Simulation summary

crystal  system  theory  remark  A_iso(¹⁷⁷Hf) [MHz]  b(¹⁷⁷Hf) in A∥ = a + 2b [MHz]
baddeleyite-type HfO₂  interstitial W, charge +1, spin 1/2, about C1 symmetry, nucleus: Hf with 7 O at 2.10 to 2.26 Å and 1 W at 2.84 Å, 2.84 Å from the atom with the most spin  HSE06  hardly checked against measurements for such a metal; the isotropic part lacks core polarization  -5.64  -0.39